Computed values

a shorted capacitor of polar (Pca21) Hf0.5Zr0.5O2 (001) between O-ended RuO2(100) electrodes, 8 cation planes thick, ordered alloy, rutile RuO2 strained to fit the film, abrupt single-domain model, polarization counted from cubic fluorite, with 1/2 O added and 1/2 H added for each outermost cation at its top interface, polarized away from the top interface, at the interface that the polarization points away from; r²SCAN+rVV10 (remark: not checked against measurements; the film became distorted at an interface; the film reconstructed here); maximum O–cation rumpling at the film's termination (positive for O outward) 1.51 Å
Mo(110)/wz-Al₀.₆₇Sc₀.₃₃N(0001)/Mo(110) heterostructure under short-circuit conditions, 8 cation planes thick, ordered alloy with zigzag chains of the rarer cation, bcc Mo strained to fit the film, single domain, with 1/3 O added for each outermost cation at its top interface, polarized toward the top interface, at the interface that the polarization points toward; r²SCAN+rVV10 (remark: not checked against measurements; an interface reacted); maximum O–cation rumpling at the film's termination (positive for O outward) 1.58 Å